DFT-HSE06 gives neutral H at an interstitial site in RbBe2F5 (C2) (32-atom cell) a displacement d_max of the most displaced host atom of 0.338 angstrom. DFT-r2SCAN predicts that a neutral Rh-site vacancy in Mg2Rh2Si (P4/mbm) (40-atom cell) has a displacement d_max of the most displaced host atom of 0.126 angstrom.